Calculated properties

We ran PBEsol on the (010) surface of Ge2Si2C (space group Cm) (5.4 Å film) and found that its calculated energy band gap is 0.00 eV.

We ran evGW0@PBEsol on Ga2GeSe (space group I-42d) and found that its calculated energy band gap is 1.20 eV.

When Mg2FeGa3 (10-10) (space group P63/mmc) (4.5 Å film) is calculated with HSE03, the calculated energy band gap is 0.00 eV.

When Pd3In (space group Pmmn) is calculated with mBEEF, the calculated energy band gap is 0.00 eV.

We ran r²SCANh on CsRbSrSn2S4 (space group Cm) and found that its calculated energy band gap is 1.50 eV.

When a (100) thin film of Pb2SnS3 (about 8 Å thick ({110} on the underlying cubic axes), with Cd for the outermost Pb) is calculated with HSE06, the calculated energy band gap is 1.50 eV.

When the (11-20) surface of CaMg5P4 (space group P-3m1) (8.4 Å film) is calculated with HSE12s, the calculated energy band gap is 1.91 eV.

When CdSiP2 (110) (space group I-42d) (18.0 Å film) is calculated with HISS+SOC, the calculated energy band gap is 2.08 eV. In the lab, bulk CdSiP2 (chalcopyrite, I-42d) shows a band gap of 2.2 eV (0 K).

When the (010) surface of Sc2SiSe (space group Cmcm) (10.4 Å film) is calculated with WC, the calculated energy band gap is 0.00 eV.

When Au6Cu7 (space group R-3m) is calculated with BEEF-vdW, the calculated energy band gap is 0.00 eV.

We ran r²SCAN+D3(BJ)-ATM on KCd2F5 (100) (space group Immm) (5.2 Å film) and found that its calculated energy band gap is 3.55 eV.

We ran LDA on CoPt3Cu3 (11-20) (space group R3m) (4.0 Å film) and found that its calculated energy band gap is 0.00 eV.